Relaxed structures from a DFT study of interstitial H in amorphous In-Sn oxide (In:Sn = 9:1)

They can include metastable forms and reference structures, such as a clean host or a free molecule. Learned potentials proposed many of the starting structures, and made any amorphous part.

A periodic cell (HIn54O93Sn6, charge +1), relaxed in r2SCAN:
154
Lattice="12.6427 0 0 0 12.6427 0 0 0 12.6427" pbc="T T T"
O 3.703 7.694 0.099
O 1.73 0.017 0.159
In 1.701 7.239 0.216
O 11.786 10.84 0.156
O 12.428 5.191 0.283
O 5.459 4.101 0.476
O 10.78 1.396 0.568
O 9.87 4.012 0.636
Sn 4.071 9.574 0.613
In 6.742 11.443 0.839
In 10.462 9.47 0.87
In 8.776 2.001 1.042
O 2.066 9.563 1.049
In 1.939 2.047 1.104
O 8.611 8.713 1.113
Sn 10.584 5.887 1.153
O 8.51 12.491 1.153
O 3.998 1.327 1.31
O 5.954 6.79 1.252
O 11.417 7.716 1.409
O 4.561 11.387 1.39
In 0.836 11.269 1.484
In 7.16 4.999 1.575
O 0.046 2.947 1.82
O 2.73 3.912 1.761
H 12.603 8.907 1.926
In 4.703 3.186 2.194
O 1.585 6.856 2.196
O 7.361 3.009 2.328
O 8.851 6.05 2.269
In 0.924 4.826 2.461
O 4.279 8.92 2.816
O 0.132 9.402 2.754
O 10.107 10.303 2.823
O 7.175 10.65 2.838
O 12.193 12.25 2.788
In 3.57 0.026 2.927
O 9.634 1.475 3.028
O 11.551 5.567 3.028
O 1.833 1.293 3.144
In 11.754 1.587 3.062
In 5.193 7.032 3.179
In 2.206 8.854 3.237
O 5.598 4.953 3.334
In 8.569 8.912 3.297
In 8.85 12.044 3.263
O 2.185 11.005 3.574
In 12.01 7.561 3.678
O 4.439 1.986 3.918
O 7.165 0.581 3.98
O 6.733 8.145 4.031
In 5.626 10.132 4.105
Sn 8.117 2.322 4.154
In 9.514 5.74 4.261
O 10.009 7.684 4.361
In 11.755 10.992 4.356
O 9.473 3.764 4.474
O 1.459 4.39 4.458
In 2.582 2.654 4.658
O 1.326 7.498 4.673
O 4.511 11.876 4.709
O 10.032 11.912 5.022
O 11.915 2.234 5.052
O 4.423 6.809 5.269
O 11.948 9.115 5.313
In 5.609 0.993 5.406
O 6.726 2.947 5.542
In 5.82 4.879 5.468
In 2.502 5.841 5.499
O 8.54 9.629 5.494
O 7.754 5.968 5.63
In 2.512 11.463 5.703
O 3.786 4.182 5.949
O 9 1.718 5.974
O 2.273 1.145 6.082
In 7.349 8.091 6.135
O 0.383 11.645 6.115
Sn 10.452 3.148 6.158
O 2.749 9.338 6.2
O 5.694 9.629 6.153
O 10.715 5.25 6.355
In 0.248 1.241 6.62
In 0.93 8.48 6.615
In 10.246 9.085 6.556
In 9.122 12.43 6.827
O 6.929 12.622 6.865
In 4.343 8.173 7.095
O 4.848 1.775 7.243
O 1.288 6.4 7.198
In 8.781 5.535 7.443
O 11.07 0.58 7.532
In 5.642 11.145 7.635
O 3.546 11.672 7.614
In 7.335 2.285 7.684
O 11.924 3.103 7.651
O 6.275 4.623 7.668
O 9.162 7.661 7.665
O 9.156 3.52 7.832
In 12.315 5.196 7.818
O 6.304 7.547 7.823
O 12.098 9.305 7.899
O 9.886 10.767 7.948
In 4.394 3.752 7.961
In 3.078 0.997 8.223
In 12.126 11.521 8.185
O 4.016 6.304 8.325
O 0.958 0.55 8.532
O 8.758 0.966 8.824
O 2.718 3.006 8.795
O 4.556 9.526 8.772
O 1.811 8.53 9.046
O 11.464 6.727 9.129
In 10.623 1.978 9.154
Sn 6.047 6.103 9.181
In 2.295 6.532 9.443
O 6.835 11.067 9.413
O 6.278 2.009 9.508
O 8.15 5.718 9.496
In 2.818 10.519 9.508
O 0.878 4.941 9.626
In 8.925 10.356 9.736
Sn 12.53 8.857 9.84
In 9.511 7.395 9.858
O 0.638 10.791 9.921
O 2.959 12.598 10.185
O 5.157 4.653 10.287
In 7.388 0.435 10.363
O 11.496 0.487 10.457
O 10.644 9.164 10.469
In 5.791 9.462 10.468
O 10.797 3.636 10.567
O 7.951 8.675 10.571
In 0.933 0.394 10.732
In 2.393 3.629 10.751
O 5.682 7.316 10.785
In 12.03 5.699 10.911
O 0.494 7.554 11.24
O 8.804 11.726 11.233
In 8.901 4.426 11.271
In 5.786 2.894 11.357
O 2.721 5.643 11.426
O 3.927 10.387 11.367
O 3.8 2.285 11.504
O 0.951 2.425 11.721
O 10.134 6.302 11.7
O 7.919 2.534 11.758
O 6.048 0.156 11.968
In 3.95 0.152 12.087
O 7.516 5.631 12.217
In 4.753 5.923 12.176
In 10.502 12.347 12.157
In 11.725 3.088 12.523
In 7.341 7.728 12.489
O 6.109 9.557 12.637

A periodic cell (HIn54O93Sn6, charge +1), relaxed in HSE06:
154
Lattice="12.6427 0 0 0 12.6427 0 0 0 12.6427" pbc="T T T"
O 3.713 7.706 0.096
O 1.702 0.018 0.162
In 1.736 7.195 0.172
O 11.74 10.841 0.186
O 12.413 5.157 0.271
O 10.739 1.395 0.549
O 5.452 4.11 0.483
O 9.881 4.004 0.623
Sn 4.07 9.586 0.599
In 10.456 9.47 0.942
In 6.718 11.444 0.855
In 8.761 2.003 1.046
In 1.906 2.018 1.126
Sn 10.584 5.862 1.149
O 2.083 9.601 1.054
O 8.6 8.731 1.15
O 8.457 12.508 1.175
O 3.972 1.318 1.304
O 5.957 6.792 1.256
O 11.376 7.694 1.416
O 4.565 11.381 1.401
In 0.809 11.267 1.473
In 7.146 4.994 1.568
O 2.694 3.894 1.71
O 0.027 2.915 1.829
H 12.635 8.873 1.882
O 1.575 6.844 2.144
In 4.651 3.2 2.172
O 7.404 3.03 2.346
O 8.852 6.004 2.252
In 0.917 4.816 2.44
O 0.119 9.384 2.702
O 4.273 8.907 2.821
O 12.223 12.254 2.825
In 3.567 0.018 2.928
O 10.088 10.328 2.853
O 7.155 10.664 2.869
O 9.634 1.475 3.038
O 11.562 5.558 3.01
In 11.735 1.583 3.089
O 1.86 1.287 3.157
In 5.203 7.036 3.182
In 2.196 8.854 3.187
O 5.581 4.96 3.337
In 8.557 8.937 3.33
In 8.82 12.062 3.272
In 11.991 7.558 3.643
O 2.201 10.978 3.607
O 4.448 2.01 3.906
O 7.172 0.611 4.001
O 6.725 8.152 4.038
In 5.597 10.129 4.105
Sn 8.13 2.336 4.167
In 9.487 5.738 4.238
O 10.004 7.664 4.312
O 1.513 4.39 4.413
In 11.721 11.003 4.373
O 9.474 3.775 4.499
O 1.317 7.51 4.626
In 2.596 2.643 4.668
O 4.512 11.891 4.701
O 10 11.911 5.032
O 11.901 2.233 5.073
O 4.407 6.812 5.266
O 11.912 9.117 5.295
In 5.615 1.002 5.403
In 5.816 4.875 5.464
In 2.504 5.847 5.477
O 8.553 9.584 5.507
O 6.738 2.95 5.562
O 7.752 5.969 5.637
In 2.512 11.441 5.711
O 3.786 4.189 5.948
O 9.019 1.729 5.987
O 2.242 1.157 6.087
In 7.333 8.084 6.131
O 5.681 9.639 6.149
O 0.383 11.638 6.116
Sn 10.453 3.168 6.174
O 2.724 9.329 6.269
O 10.732 5.249 6.373
In 0.234 1.236 6.629
In 0.904 8.46 6.555
In 10.245 9.083 6.587
In 9.137 12.443 6.846
O 6.936 12.626 6.873
In 4.34 8.184 7.107
O 4.814 1.745 7.224
O 1.274 6.399 7.157
In 8.799 5.557 7.44
O 11.089 0.552 7.561
In 5.644 11.151 7.632
O 3.547 11.674 7.611
In 7.378 2.292 7.68
O 11.911 3.103 7.663
O 6.236 4.637 7.665
O 9.176 7.659 7.68
O 9.144 3.549 7.811
In 12.318 5.199 7.829
O 6.303 7.552 7.811
In 4.404 3.707 7.926
O 12.129 9.276 7.886
O 9.891 10.763 7.95
In 3.059 0.987 8.216
In 12.159 11.493 8.165
O 4.022 6.341 8.329
O 0.963 0.551 8.533
O 8.778 0.986 8.829
O 2.759 3.001 8.824
O 4.569 9.548 8.776
O 11.466 6.705 9.138
O 1.825 8.503 9.133
In 10.645 1.967 9.167
Sn 6.045 6.113 9.168
In 2.314 6.513 9.43
O 6.851 11.057 9.402
O 6.315 2.022 9.489
O 8.144 5.729 9.484
In 2.825 10.505 9.522
O 0.891 4.955 9.626
In 8.939 10.35 9.742
Sn 12.544 8.836 9.834
In 9.513 7.388 9.868
O 0.638 10.775 9.893
O 2.954 12.588 10.194
In 7.376 0.42 10.337
O 5.188 4.691 10.312
O 10.656 9.153 10.41
O 11.531 0.524 10.489
In 5.802 9.467 10.47
O 10.788 3.62 10.571
O 7.975 8.684 10.598
In 0.949 0.406 10.727
In 2.419 3.625 10.771
O 5.699 7.333 10.767
In 12.034 5.697 10.915
O 8.831 11.759 11.197
In 5.811 2.93 11.331
In 8.906 4.437 11.285
O 0.438 7.564 11.29
O 2.743 5.644 11.416
O 3.937 10.377 11.361
O 3.85 2.29 11.479
O 0.971 2.433 11.727
O 10.138 6.286 11.695
O 7.897 2.574 11.779
O 6.046 0.113 11.94
In 3.961 0.188 12.075
In 10.513 12.353 12.135
O 7.528 5.654 12.228
In 4.787 5.947 12.163
In 11.72 3.067 12.518
In 7.352 7.744 12.513
O 6.107 9.563 12.641

A periodic cell (HIn54O93Sn6, charge -1), relaxed in r2SCAN:
154
Lattice="12.6427 0 0 0 12.6427 0 0 0 12.6427" pbc="T T T"
O 6.103 9.542 0.027
O 11.769 10.836 0.124
O 1.699 0 0.199
O 12.396 5.129 0.237
O 3.55 7.675 0.16
In 1.465 7.589 0.353
O 10.753 1.377 0.494
O 5.45 4.091 0.507
O 9.857 3.982 0.608
Sn 4.07 9.549 0.643
In 6.737 11.435 0.861
In 8.787 1.981 1.035
In 10.549 9.457 0.995
In 1.92 2.033 1.108
Sn 10.56 5.857 1.108
O 8.644 8.716 1.097
O 2.036 9.618 1.052
O 5.901 6.79 1.24
O 11.474 7.658 1.221
O 8.511 12.476 1.163
O 3.985 1.346 1.341
O 4.528 11.416 1.344
In 0.727 11.252 1.521
In 7.143 4.999 1.605
O 2.705 3.915 1.715
O 0.027 2.936 1.795
In 4.674 3.22 2.23
O 8.851 6.032 2.245
O 1.305 6.921 2.228
O 7.411 2.984 2.314
In 0.906 4.831 2.411
O 4.224 9.019 2.795
O 10.049 10.307 2.848
O 12.127 12.297 2.809
O 0.099 9.597 2.874
O 7.149 10.658 2.854
In 3.568 0.059 2.958
O 9.675 1.467 3.034
O 11.526 5.559 2.969
In 11.799 1.62 3.119
O 1.807 1.346 3.172
In 5.002 6.975 3.15
O 5.719 4.898 3.343
H 3.335 6.291 3.289
In 8.499 8.876 3.268
In 2.146 9.011 3.283
In 8.87 12.041 3.292
In 12.091 7.65 3.432
O 2.228 11.127 3.623
O 4.425 1.99 3.938
O 7.196 0.592 3.997
O 6.622 8.097 3.958
Sn 8.156 2.336 4.144
In 5.595 10.108 4.109
In 9.621 5.769 4.226
O 10.072 7.718 4.157
In 11.788 10.922 4.347
O 1.425 4.418 4.423
O 9.498 3.793 4.479
In 2.559 2.693 4.677
O 1.358 7.596 4.655
O 4.549 11.896 4.739
O 11.956 2.268 5.093
O 10.024 11.79 5.081
In 2.585 5.937 5.279
In 5.63 1.017 5.415
O 11.893 9.047 5.378
O 6.77 2.951 5.546
In 5.878 4.893 5.464
O 4.609 6.805 5.516
O 8.458 9.501 5.451
O 7.815 5.973 5.623
O 3.778 4.214 5.85
In 2.537 11.492 5.753
O 9.072 1.709 5.927
O 2.302 1.181 6.12
In 7.213 8.013 6.085
O 0.404 11.666 6.127
Sn 10.462 3.169 6.17
O 5.663 9.612 6.165
O 2.742 9.373 6.263
O 10.752 5.267 6.357
In 10.182 9.112 6.534
In 0.91 8.464 6.595
In 0.275 1.249 6.655
In 9.124 12.469 6.845
O 6.923 12.636 6.88
O 1.365 6.394 7.109
O 4.879 1.878 7.242
In 4.32 8.147 7.175
In 8.821 5.567 7.442
O 11.089 0.574 7.551
In 5.665 11.125 7.631
O 3.596 11.71 7.645
In 7.25 2.349 7.728
O 11.926 3.117 7.668
O 6.27 4.605 7.687
O 9.194 7.662 7.701
O 9.124 3.536 7.795
In 12.399 5.223 7.758
In 4.292 3.896 7.878
O 6.334 7.565 7.915
O 12.113 9.366 7.907
O 9.828 10.766 7.938
In 12.149 11.523 8.2
In 3.145 1.024 8.265
O 4.034 6.226 8.41
O 1.001 0.541 8.554
O 8.74 1.009 8.814
O 2.726 3.012 8.792
O 4.55 9.521 8.792
O 1.828 8.507 9.028
O 11.536 6.77 9.112
In 10.627 1.966 9.157
Sn 6.075 6.085 9.238
O 6.823 11.046 9.421
O 6.234 1.952 9.548
O 8.171 5.699 9.505
In 2.312 6.537 9.53
In 2.821 10.508 9.526
O 0.889 4.932 9.587
In 8.908 10.319 9.73
Sn 12.525 8.827 9.8
In 9.532 7.387 9.864
O 0.667 10.766 9.951
O 2.979 12.577 10.221
In 7.383 0.423 10.366
O 11.5 0.422 10.418
O 5.236 4.649 10.362
O 10.647 9.162 10.443
O 10.786 3.605 10.545
In 5.79 9.437 10.488
O 7.943 8.649 10.586
In 0.938 0.353 10.755
In 2.403 3.596 10.757
O 5.654 7.311 10.837
In 12.061 5.676 10.882
O 0.545 7.534 11.193
O 8.782 11.71 11.209
In 8.888 4.403 11.261
In 5.778 2.878 11.391
O 2.749 5.562 11.387
O 3.921 10.323 11.378
O 3.796 2.247 11.52
O 10.149 6.254 11.635
O 0.942 2.391 11.697
O 7.913 2.509 11.746
O 6.049 0.136 11.984
In 3.949 0.128 12.137
In 10.479 12.312 12.127
In 4.673 5.928 12.228
O 7.556 5.627 12.254
In 11.715 3.065 12.498
In 7.337 7.71 12.523

A periodic cell (HIn54O93Sn6, charge -1), relaxed in HSE06:
154
Lattice="12.6427 0 0 0 12.6427 0 0 0 12.6427" pbc="T T T"
O 6.1 9.548 0.028
O 11.715 10.828 0.147
O 12.377 5.091 0.234
O 3.58 7.689 0.159
O 1.665 12.636 0.206
In 1.522 7.591 0.339
O 10.715 1.374 0.48
O 5.447 4.092 0.514
O 9.864 3.972 0.596
Sn 4.076 9.565 0.637
In 6.719 11.436 0.867
In 8.774 1.984 1.04
In 10.519 9.442 1.017
In 1.882 1.999 1.138
Sn 10.553 5.828 1.107
O 8.617 8.723 1.122
O 2.042 9.623 1.055
O 5.904 6.785 1.232
O 11.412 7.64 1.231
O 8.461 12.495 1.18
O 3.953 1.341 1.34
O 4.524 11.426 1.334
In 0.689 11.239 1.498
In 7.132 4.99 1.602
O 2.67 3.891 1.675
O 0.005 2.898 1.806
In 4.622 3.234 2.21
O 8.85 5.987 2.236
O 1.272 6.896 2.183
O 7.454 3.004 2.338
In 0.892 4.81 2.388
O 4.221 9.034 2.782
O 10.028 10.328 2.845
O 12.167 12.3 2.841
O 0.091 9.599 2.864
O 7.133 10.67 2.871
In 3.563 0.062 2.969
O 9.676 1.464 3.044
O 11.527 5.539 2.954
In 5 6.983 3.13
O 1.83 1.344 3.194
In 11.779 1.612 3.151
O 5.696 4.903 3.339
H 3.328 6.338 3.255
In 8.495 8.889 3.285
In 2.143 9.034 3.259
In 8.842 12.054 3.293
In 12.093 7.634 3.378
O 2.261 11.111 3.664
O 4.433 2.012 3.928
O 6.603 8.108 3.942
O 7.207 0.618 4.018
O 10.084 7.701 4.091
In 5.575 10.117 4.101
Sn 8.175 2.345 4.159
In 9.616 5.769 4.203
In 11.75 10.909 4.336
O 1.472 4.42 4.379
O 9.499 3.806 4.508
O 1.36 7.62 4.61
In 2.573 2.691 4.687
O 4.558 11.917 4.732
O 11.944 2.27 5.115
O 9.996 11.781 5.079
In 2.579 5.949 5.259
In 5.639 1.03 5.415
O 11.85 9.059 5.382
In 5.871 4.888 5.452
O 4.587 6.811 5.52
O 8.462 9.433 5.45
O 6.784 2.956 5.557
O 7.808 5.98 5.62
O 3.776 4.227 5.846
In 2.543 11.476 5.771
O 9.097 1.715 5.938
O 2.28 1.209 6.134
In 7.163 8 6.051
O 0.418 11.664 6.124
Sn 10.46 3.19 6.189
O 5.643 9.621 6.152
O 2.708 9.365 6.334
O 10.766 5.268 6.383
In 0.877 8.449 6.545
In 10.165 9.109 6.565
In 0.263 1.244 6.661
In 9.141 12.477 6.855
O 6.929 12.633 6.884
O 1.328 6.398 7.056
O 4.864 1.871 7.232
In 4.307 8.15 7.184
In 8.825 5.592 7.433
O 11.116 0.528 7.583
In 5.67 11.126 7.625
O 3.608 11.721 7.642
In 7.277 2.364 7.723
O 11.906 3.113 7.686
O 6.238 4.615 7.682
O 9.227 7.651 7.734
O 9.098 3.569 7.765
In 12.397 5.231 7.781
In 4.289 3.88 7.85
O 6.328 7.561 7.891
O 12.146 9.35 7.908
O 9.802 10.749 7.93
In 12.214 11.493 8.17
In 3.139 1.025 8.258
O 4.033 6.236 8.414
O 1.018 0.543 8.554
O 8.761 1.028 8.809
O 2.77 3.013 8.832
O 4.558 9.534 8.789
O 11.561 6.769 9.136
O 1.845 8.477 9.119
In 10.652 1.943 9.17
Sn 6.079 6.092 9.221
O 6.83 11.035 9.413
O 6.28 1.969 9.536
O 8.164 5.708 9.496
In 2.34 6.521 9.55
In 2.829 10.493 9.544
O 0.903 4.951 9.594
In 8.917 10.309 9.732
Sn 12.537 8.805 9.801
In 9.54 7.38 9.878
O 0.676 10.753 9.93
O 2.982 12.565 10.236
In 7.376 0.407 10.338
O 5.271 4.683 10.386
O 10.658 9.156 10.407
O 11.541 0.462 10.456
O 10.775 3.581 10.549
In 5.795 9.441 10.488
O 7.962 8.655 10.605
In 0.961 0.363 10.752
In 2.433 3.59 10.79
O 5.668 7.324 10.815
In 12.078 5.684 10.902
O 8.812 11.741 11.168
In 8.895 4.408 11.27
O 0.495 7.552 11.253
In 5.807 2.907 11.369
O 2.775 5.558 11.394
O 3.927 10.296 11.372
O 3.85 2.248 11.498
O 10.158 6.236 11.627
O 0.965 2.395 11.71
O 7.897 2.542 11.768
O 6.052 0.093 11.953
In 3.966 0.161 12.135
In 10.493 12.32 12.104
In 4.707 5.941 12.212
O 7.574 5.64 12.266
In 11.709 3.041 12.491
In 7.34 7.716 12.531

A periodic cell (HIn54O93Sn6, charge -1), relaxed in r2SCAN:
154
Lattice="12.6427 0 0 0 12.6427 0 0 0 12.6427" pbc="T T T"
O 3.426 7.725 0.033
O 6.102 9.522 0.045
O 1.74 0 0.183
O 12.351 5.07 0.189
In 1.274 7.673 0.242
O 11.74 10.92 0.195
O 5.43 4.135 0.49
O 9.812 3.952 0.628
Sn 4.05 9.526 0.637
O 10.765 1.37 0.673
In 6.712 11.436 0.877
In 10.612 9.44 1.017
In 1.992 2.026 1.09
In 8.729 2.006 1.052
Sn 10.573 5.835 1.084
O 11.591 7.638 1.123
O 8.71 8.669 1.126
O 5.841 6.822 1.239
O 2.076 9.661 1.175
O 8.469 12.501 1.167
O 4.071 1.292 1.327
O 4.573 11.338 1.438
In 0.756 11.288 1.546
In 7.125 5.025 1.591
O 0.088 2.92 1.807
O 2.776 3.88 1.805
In 4.769 3.148 2.207
O 8.859 6.01 2.247
O 1.439 6.909 2.151
O 7.275 2.995 2.323
In 0.947 4.831 2.359
O 10.064 10.353 2.837
O 11.565 5.549 2.922
O 4.24 8.905 2.854
O 0.071 9.559 2.896
O 7.174 10.633 2.866
O 12.186 12.3 2.874
In 3.611 0.024 2.96
O 9.583 1.479 3.039
In 11.702 1.611 3.025
O 1.887 1.297 3.125
In 5.16 7.034 3.21
In 8.574 8.899 3.304
In 2.143 8.991 3.292
In 8.834 12.056 3.302
O 5.648 4.981 3.371
In 12.159 7.584 3.413
O 2.249 11.086 3.664
O 4.459 1.993 3.945
O 7.138 0.589 3.986
O 6.736 8.111 4.032
Sn 8.077 2.341 4.148
O 10.156 7.71 4.093
In 5.622 10.107 4.126
In 9.623 5.775 4.249
In 11.745 10.892 4.348
O 9.439 3.783 4.408
O 1.451 4.44 4.405
In 2.575 2.691 4.609
O 1.356 7.563 4.679
O 4.563 11.871 4.75
O 11.91 2.23 5.016
O 10.019 11.844 5.07
O 4.448 6.822 5.31
In 5.61 1.001 5.448
In 5.891 4.927 5.509
In 2.49 5.896 5.46
O 11.895 9.083 5.485
O 8.568 9.515 5.488
O 6.727 2.97 5.551
O 7.887 5.978 5.724
In 2.539 11.478 5.751
O 9.007 1.711 5.923
O 3.768 4.227 5.893
O 2.283 1.172 6.057
Sn 10.427 3.147 6.087
O 0.404 11.623 6.148
O 10.811 5.228 6.185
In 7.338 8.037 6.171
O 5.691 9.58 6.166
O 2.726 9.351 6.327
In 0.246 1.234 6.592
In 0.881 8.503 6.68
In 10.236 9.137 6.675
In 9.113 12.467 6.852
O 6.928 12.591 6.859
O 1.287 6.446 7.203
In 4.31 8.153 7.168
O 4.871 1.854 7.25
O 11.079 0.544 7.538
O 11.893 3.055 7.586
In 9.088 5.625 7.561
In 5.689 11.108 7.635
O 3.606 11.706 7.619
In 7.274 2.415 7.724
O 6.22 4.601 7.681
In 12.39 5.107 7.693
O 9.155 3.553 7.759
O 9.113 7.772 7.774
In 4.292 3.868 7.918
O 6.261 7.516 7.851
O 9.892 10.799 7.998
O 12.151 9.238 8.146
In 3.104 1.023 8.207
In 12.158 11.49 8.154
O 3.952 6.284 8.381
O 0.974 0.637 8.513
O 8.719 1.028 8.787
O 2.716 2.993 8.78
O 4.62 9.558 8.795
O 10.94 6.062 8.934
In 10.623 1.949 9.126
Sn 6.054 6.085 9.226
O 1.929 8.645 9.243
O 6.881 11.042 9.422
O 6.251 1.994 9.545
O 0.866 4.841 9.504
O 8.103 5.702 9.525
In 2.89 10.57 9.517
In 2.216 6.561 9.562
In 8.965 10.316 9.788
In 9.522 7.377 9.945
O 0.688 10.996 9.881
Sn 0.053 9.062 10.167
O 2.996 12.63 10.175
In 7.369 0.424 10.344
O 5.178 4.647 10.314
O 11.478 0.548 10.52
O 10.676 9.108 10.518
In 5.816 9.457 10.506
O 10.724 3.51 10.603
O 7.952 8.666 10.63
In 0.938 0.416 10.713
In 2.375 3.589 10.726
In 11.925 5.448 10.754
O 5.647 7.32 10.827
O 0.472 7.183 10.922
O 8.804 11.758 11.207
In 8.837 4.397 11.269
In 5.736 2.902 11.379
O 2.734 5.521 11.367
O 3.954 10.428 11.415
O 3.764 2.26 11.563
O 0.943 2.397 11.715
O 10.116 6.218 11.671
O 7.863 2.517 11.774
H 0.653 9.353 11.875
O 6.042 0.095 11.96
In 3.947 0.106 12.104
In 4.608 5.968 12.209
In 10.454 12.374 12.188
O 7.526 5.653 12.264
In 11.706 3.011 12.537
In 7.347 7.726 12.55

A periodic cell (HIn54O93Sn6, charge -1), relaxed in HSE06:
154
Lattice="12.6427 0 0 0 12.6427 0 0 0 12.6427" pbc="T T T"
O 3.445 7.743 0.039
O 6.097 9.526 0.049
O 12.335 5.031 0.179
In 1.31 7.685 0.219
O 11.68 10.899 0.207
O 1.705 12.632 0.18
O 5.434 4.136 0.501
O 10.726 1.365 0.649
O 9.819 3.939 0.613
Sn 4.054 9.543 0.638
In 6.694 11.435 0.892
In 10.577 9.42 1.043
In 1.947 1.978 1.116
In 8.718 2.009 1.055
Sn 10.567 5.804 1.08
O 11.537 7.62 1.124
O 5.839 6.818 1.243
O 8.679 8.674 1.158
O 2.083 9.676 1.18
O 8.422 12.517 1.184
O 4.033 1.268 1.319
In 0.709 11.268 1.506
O 4.583 11.325 1.47
In 7.116 5.02 1.599
O 2.741 3.85 1.721
O 0.064 2.877 1.809
O 1.403 6.887 2.1
In 4.714 3.147 2.172
O 8.867 5.966 2.248
O 7.309 3.008 2.339
In 0.94 4.803 2.314
O 10.045 10.369 2.838
O 11.575 5.521 2.898
O 4.233 8.897 2.861
O 0.062 9.562 2.881
O 7.165 10.643 2.893
O 12.216 12.301 2.884
In 3.604 0.016 2.971
O 9.587 1.478 3.044
In 11.688 1.599 3.057
O 1.911 1.296 3.15
In 5.17 7.042 3.215
In 12.173 7.559 3.329
In 8.576 8.91 3.332
In 2.139 9.021 3.28
In 8.811 12.068 3.304
O 5.635 4.993 3.374
O 2.278 11.072 3.714
O 4.471 2.017 3.928
O 7.151 0.615 4.007
O 10.185 7.696 4.03
O 6.73 8.123 4.034
In 5.605 10.11 4.127
Sn 8.093 2.353 4.156
In 9.633 5.779 4.242
O 1.514 4.442 4.338
In 11.714 10.887 4.33
O 9.441 3.794 4.43
In 2.594 2.685 4.624
O 1.35 7.582 4.628
O 4.574 11.891 4.748
O 11.9 2.231 5.037
O 9.995 11.837 5.067
O 4.427 6.827 5.304
In 5.621 1.01 5.446
In 2.483 5.905 5.427
In 5.888 4.92 5.5
O 11.859 9.122 5.5
O 8.579 9.461 5.493
O 6.743 2.973 5.568
O 7.886 5.985 5.723
In 2.542 11.464 5.778
O 9.027 1.719 5.931
O 3.763 4.239 5.889
O 2.263 1.2 6.073
Sn 10.425 3.164 6.1
O 0.417 11.635 6.148
O 10.812 5.23 6.197
In 7.316 8.027 6.164
O 5.677 9.587 6.164
O 2.697 9.339 6.386
In 0.237 1.229 6.601
In 0.851 8.481 6.62
In 10.225 9.138 6.704
In 9.13 12.477 6.858
O 6.935 12.585 6.863
O 1.253 6.436 7.133
O 4.85 1.841 7.236
In 4.298 8.159 7.183
O 11.099 0.516 7.565
O 11.875 3.058 7.598
In 9.09 5.639 7.56
In 5.692 11.109 7.632
O 3.611 11.712 7.622
In 7.305 2.425 7.721
O 9.137 3.579 7.736
O 6.184 4.617 7.677
In 12.384 5.112 7.71
O 6.25 7.517 7.839
O 9.121 7.767 7.791
In 4.288 3.843 7.882
O 9.885 10.793 8.002
O 12.197 9.23 8.142
In 12.194 11.463 8.13
In 3.093 1.024 8.205
O 3.941 6.317 8.399
O 0.984 0.642 8.515
O 8.739 1.042 8.785
O 2.758 2.993 8.821
O 4.629 9.576 8.804
O 10.941 6.053 8.947
In 10.641 1.936 9.136
Sn 6.047 6.096 9.216
O 1.952 8.643 9.34
O 6.89 11.033 9.416
O 6.295 2.006 9.529
O 0.882 4.872 9.501
O 8.092 5.709 9.52
In 2.898 10.563 9.539
In 2.233 6.565 9.597
In 8.973 10.308 9.792
O 0.68 10.993 9.877
In 9.519 7.365 9.955
Sn 0.06 9.056 10.166
O 2.991 12.621 10.178
In 7.362 0.409 10.32
O 5.215 4.686 10.347
O 10.686 9.093 10.472
In 5.824 9.466 10.514
O 11.506 0.59 10.551
O 10.722 3.505 10.599
In 0.949 0.419 10.702
O 7.97 8.673 10.653
In 2.411 3.586 10.759
In 11.932 5.444 10.758
O 5.659 7.337 10.817
O 0.468 7.182 10.947
O 8.83 11.784 11.169
In 8.844 4.407 11.282
In 5.769 2.933 11.356
O 2.764 5.518 11.374
O 3.963 10.44 11.429
O 3.828 2.254 11.527
O 0.968 2.397 11.718
O 10.123 6.204 11.667
O 7.851 2.549 11.789
O 6.046 0.054 11.938
H 0.622 9.356 11.89
In 3.961 0.135 12.084
In 4.635 5.983 12.203
In 10.462 12.379 12.165
O 7.546 5.668 12.287
In 11.702 2.984 12.522
In 7.343 7.732 12.566
